1. gaseous SiCl3SiClF2: ωB97X-D3(BJ) dipole moment 0.65 D
2. the reaction CHCCHC* → 2 CHC* on Ru(10-11): harmonic transition-state theory on RPBE//rev-vdW-DF2 log10 of the forward rate constant in s⁻¹ (200 °C) 3.7, log10 of the forward rate constant in s⁻¹ (300 °C) 5.4, log10 of the forward rate constant in s⁻¹ (400 °C) 6.7, log10 of the backward rate constant in s⁻¹ (300 °C, per site at unit coverages) 2.2
3. clean a-InGaZnO4 slab, Zn atom (bonded to 2 C, and to O and Zn of the surface) of intact adsorbed ZnEt2, adsorbate coverage of 0.86 per nm²: PBEsol ΔSCF on r2SCAN+rVV10 geometries (remark: its lab check passed, but had no case like this; one small patch, and a learned potential made the glass; its calibration, in a metal, may not carry over; at best metastable, as a reacted form is lower) core-level Zn 2p3/2 binding energy (from the vacuum level of the adsorbate-free surface, calibrated to one measured line) 1027.81 eV
4. Al0.75Sc0.25N (wurtzite), Ga content 8.33% of cation sites, (0001) epitaxial film, biaxial strain of 0%, alloy modelled by one Al32Sc12Ga4N48 SQS, spatially uniform P reversal passing through hexagonal BN-like layers: HSE06 on r2SCAN+rVV10 geometries (remark: not checked against measurements) switching barrier 306.9 meV per formula unit
5. W(110) clean surface, reaction BH3 → BH2* + H* (dissociative adsorption), 1.13 nm² supercell: RPBE//r2SCAN+rVV10 (remark: r2SCAN+rVV10 missed its lab check on barriers) activation barrier (from the adsorbed state) 0.32 eV, transition-state energy (relative to the separated reactants) -2.29 eV, reverse barrier 0.35 eV
6. sinoite (disilicon dinitride oxide), Fe_{Si} center: r²SCAN distance from the Fe atom to its nearest neighbour, O (charge 0) 1.78 Å, displacement of the Fe atom from the lattice site (charge 0) 0.11 Å, distance from the Fe atom to its nearest neighbour, O (charge -1) 1.83 Å, displacement of the Fe atom from the lattice site (charge -1) 0.08 Å, distance from the Fe atom to its nearest neighbour, O (charge -2) 1.87 Å, displacement of the Fe atom from the lattice site (charge -2) 0.16 Å
7. substrate-free Hf0.5Zr0.5O2 film with a thickness of 5 cation layers, cut parallel to the (111) plane of the polar Pca21 crystal, spontaneous polarization along c, Hf and Zr on alternating atomic planes, positive surface decorated with F⁻ and negative surface with H⁺, each at 1 per 45 Å²: r2SCAN+rVV10 (remark: not checked against measurements) mean bond length of O bound to 4 cations (at the polarization's positive face) 2.18 Å, mean Bader charge of O bound to 4 cations (at the polarization's positive face) -1.35 e
8. LaF3 (0001) surface, reaction La(NMe2)2* + F* + Ga(NMe2)3(g) → La(NMe2)3* + GaF(NMe2)2(g) at a top La atom (originally bonded to 9 F), 1.33 nm² supercell: r2SCAN+rVV10 (remark: not checked against measurements; a state may be metastable) reaction energy of the ligand's uptake 1.44 eV